First-principles data

HSE06 predicts that Lu3ScGe4 [Cm] (-2% biaxial strain in the (010) plane) (remark: doubtful: the average over energy may be far from the value at the Fermi level itself, and can even change the other way) has a density of states within about 0.2 eV of the Fermi level of 0.384 states/eV per atom. PBEsol predicts that Ni2Co7 [Immm] has a density of states within about 0.2 eV of the Fermi level of 1.067 states/eV per atom, a spin polarisation near the Fermi level of -71.48 % and a largest spin moment on one atom of 1.691 μB. HSE06+D3 gives CH3N3O2Se [P-1] (+1.6% biaxial strain in the (010) plane, other dimensions held) a theoretical smallest direct gap of 5.185 eV. PBEsol predicts that WPt7 [I4/mmm, No. 139] has a volume of 15.1 Å³/atom.